triclinic K4V2O19S4 (space group P-1) by r2SCAN meta-GGA → occupation n_3p per K atom 6.0, K 3p-band center vs. VBM (occupied states) -10.79 eV, occupation n_3d per V atom 2.9, V 3d-band center vs. VBM (occupied states) -3.51 eV, occupation n_3p per S atom 1.2, S 3p-band center vs. VBM (occupied states) -5.95 eV
orthorhombic Ga4Sc2Sr (space group Immm) by r2SCAN meta-GGA → ε2 at 3 eV excluding the intraband (Drude) term 12, ε2 at 5 eV excluding the intraband (Drude) term 9.1
monoclinic YLaNa2Te4 (space group P2/m) by r2SCAN+rVV10 → Vzz(La) 1.35 ×10²¹ V/m², quadrupole asymmetry parameter for lanthanum 0.59, magnitude of CQ(La) 6.71 MHz, highest zero-field quadrupole resonance frequency of the La nuclei 1.38 MHz, Vzz(Y) 0.50 ×10²¹ V/m², quadrupole asymmetry parameter for yttrium 0.94
tetragonal SrLi2SiSe4 (space group I-42m) by r2SCAN shifted to the HSE06 gap → real part of the refractive index at 589 nm with the electric field perpendicular to c 2.36, refractive index nc at 589 nm 2.33
orthorhombic Sm3Si2O8Cl (space group Pnma) by r2SCAN meta-GGA → electron effective mass 1.10 m0
CdCu2 Laves phase (space group P63/mmc) by r2SCAN meta-GGA → R(450 nm) 64 %, R(550 nm) 76 %, R(633 nm) 83 %, R(650 nm) 84 %
orthorhombic AgRh2Sc6 (space group Immm) by r2SCAN meta-GGA → density of electronic states at εF 1.03 per eV per atom
cubic AlCuCoSc (space group F-43m) by r2SCAN meta-GGA → R(450 nm) 41 %, R(550 nm) 48 %, R(633 nm) 55 %, R(650 nm) 54 %
monoclinic Hf2ZnNaF11 (space group C2/m) by HSE06 hybrid DFT → calculated smallest direct gap 8.93 eV, calculated band gap with SOC 8.90 eV, calculated minimum direct band gap with spin-orbit coupling 8.93 eV
orthorhombic Sc2SiP (space group Cmcm) by r2SCAN meta-GGA → perceptual lightness L* 72, CIELAB a* -2, CIE b* 0.00, chroma C* 2
triclinic C13H19BO3 (space group P-1) by r2SCAN+rVV10 → electron effective mass 9.60 m0
tetragonal Sn8Mg4Ba (space group I4/mmm) by r2SCAN meta-GGA → hyperbolic bandwidth 0.00 eV, interband ε2 averaged over 800–2500 nm 68